Computed values

Within harmonic transition-state theory on r2SCAN+rVV10//rev-vdW-DF2, the elementary step H₂O* + F* → HF* + OH* on Mo(111) (remark: the same calculation in rev-vdW-DF2 missed its lab check on barriers; a lower minimum lies just before the saddle) is found to have a log10 of the forward rate constant in site⁻¹ s⁻¹ at 200 °C and unit coverages of 7.3, a log10 of the forward rate constant in site⁻¹ s⁻¹ at 300 °C and unit coverages of 8.1 and a log10 of the forward rate constant in site⁻¹ s⁻¹ at 400 °C and unit coverages of 8.7. Within harmonic transition-state theory on r2SCAN+rVV10//rev-vdW-DF2, the reaction CH3CCHC* → CH2CCHC* + H* on Ru(10-11) (remark: the same calculation in rev-vdW-DF2 missed its lab check on barriers) is found to have a log10 k_fwd (s⁻¹) at 200 °C of 9.2, a log10 k_fwd (s⁻¹) at 300 °C of 9.8, a log10 k_fwd (s⁻¹) at 400 °C of 10.2 and a log10 of the reverse rate constant in s⁻¹ at 300 °C, per site at unit coverages of 6.5.